Computed values

- Ti3SnO (titanium tin oxide) in #63: r²SCAN+DMFT at 600 K with a fixed double counting, paramagnetic energy gap from paramagnetic DMFT 0.0 eV, mass renormalisation factor within DMFT 1.25, DMFT Sommerfeld coefficient Cel/T per formula unit 9.9 mJ/(mol K²), DMFT local moment μ_loc (instantaneous) 1.61 μ_B, DMFT persistent local moment 0.16 μ_B